Calculated properties

1. solid Ni(C6H14PSe2)2 (C6H14PSe2 has SMILES CC(C)P(=[Se])([Se-])C(C)C), molecular crystal, space group P21/c, 2 formula units per primitive cell: PBE0-D4//rev-vdW-DF2 (remark: the same calculation in rev-vdW-DF2 missed its lab check on differences between like compounds) E_sub (no ZPE or thermal corrections) 161.0 kJ/mol, subl. enthalpy (298 K) 158.0 kJ/mol, D4 dispersion correction to the static sublimation energy 159.8 kJ/mol
2. solid Ti(C16H34N2O2)(OiPr)2 (C16H34N2O2 has SMILES CN(CCN(C)CC([O-])C(C)(C)C)CC([O-])C(C)(C)C), molecular crystal, space group P-1, 2 formula units per primitive cell: r2SCAN-D4//rev-vdW-DF2 (remark: the same calculation in rev-vdW-DF2 missed its lab check on differences between like compounds) E_sub (no ZPE or thermal corrections) 119.8 kJ/mol, subl. enthalpy (298 K, ΔE_static − 2RT approximation) 114.8 kJ/mol, D4 dispersion correction to the static sublimation energy 86.2 kJ/mol
3. solid Hf(C5H5)2(Me)Cl, molecular crystal, space group P21/c, 4 formula units per primitive cell, hypothetical packing copied from the Zr analogue, an ordered model of a disordered crystal: rev-vdW-DF2 (remark: this method missed its lab check on differences between like compounds; this functional's sublimation energies depend on the pseudopotentials) E_sub (no ZPE or thermal corrections) 104.1 kJ/mol, subl. enthalpy (298 K, ΔE_static − 2RT approximation) 99.2 kJ/mol, intermolecular cohesive energy (molecules fixed in their crystal conformation) 109.6 kJ/mol, intramolecular energy change on going from the crystal conformation to the relaxed gas-phase conformation -5.5 kJ/mol
4. solid Ti(C12H26N2O2)(OiPr)2 (C12H26N2O2 has SMILES CN(CCN(C)CC(C)(C)[O-])CC(C)(C)[O-]), molecular crystal, space group P-1, 2 formula units per primitive cell: r2SCAN+rVV10//rev-vdW-DF2 (remark: the same calculation in rev-vdW-DF2 missed its lab check on differences between like compounds) E_sub (no ZPE or thermal corrections) 129.0 kJ/mol, subl. enthalpy (298 K, ΔE_static − 2RT approximation) 124.0 kJ/mol
5. sublimation Zr2(C8H13O3)2(OiPr)6(s) → Zr2(C8H13O3)2(OiPr)6(g) (C8H13O3 has SMILES CC([O-])=CC(=O)OC(C)(C)C), molecular crystal, space group P-1, 2 formula units per primitive cell: r2SCAN-D4//rev-vdW-DF2 (remark: the same calculation in rev-vdW-DF2 missed its lab check on differences between like compounds) E_sub (no ZPE or thermal corrections) 158.2 kJ/mol, subl. enthalpy (298 K) 155.2 kJ/mol, D4 dispersion correction to the static sublimation energy 116.7 kJ/mol
6. reaction Cu(OAc)(cr) = Cu(OAc)(g), chain structure, space group P21/m, 4 formula units per primitive cell: r2SCAN+rVV10//rev-vdW-DF2 (remark: the same calculation in rev-vdW-DF2 missed its lab check on differences between like compounds; a free molecule has an imaginary mode) E_sub (no ZPE or thermal corrections) 301.7 kJ/mol, subl. enthalpy (298 K) 294.2 kJ/mol
7. solid V(acac)2O, molecular crystal, space group P-1, 2 formula units per primitive cell: rev-vdW-DF2 (remark: this method missed its lab check on differences between like compounds; this functional's sublimation energies depend on the pseudopotentials) E_sub (no ZPE or thermal corrections) 141.8 kJ/mol, subl. enthalpy (298 K) 136.6 kJ/mol, intermolecular cohesive energy (molecules fixed in their crystal conformation) 150.3 kJ/mol, intramolecular energy change on going from the crystal conformation to the relaxed gas-phase conformation -8.5 kJ/mol
8. solid Zr(C13H14)Br2 (C13H14 has SMILES CC(C)(c1ccc[cH-]1)c1ccc[cH-]1), molecular crystal, space group P21/m, 2 formula units per primitive cell: PBE0-D4//rev-vdW-DF2 (remark: the same calculation in rev-vdW-DF2 missed its lab check on differences between like compounds) E_sub (no ZPE or thermal corrections) 112.2 kJ/mol, subl. enthalpy (298 K) 108.1 kJ/mol, D4 dispersion correction to the static sublimation energy 100.8 kJ/mol